MoCl3 [R32]; r²SCAN+U+rVV10; E_f -1.26 eV/atom [observed: MoCl3 (phase not stated): formation enthalpy -393.1 kJ/mol, or -1.019 eV/atom (298 K)]
Nd3MgRu2 [P4/mmm]; DFT (PBE); E_f -0.10 eV/atom
LuInSe2 [R-3m]; HSE06 hybrid DFT; computed E_g^dir 2.03 eV; density ρ 6.68 g/cm³; formation energy with respect to competing phases 40 meV per atom
Ba2YRuO6 [Fm-3m], transition: Néel; r²SCAN fit to orders; Weiss constant from a fit to ordered spin states -289 K [observed: Curie-Weiss temperature -571 K (double perovskite)]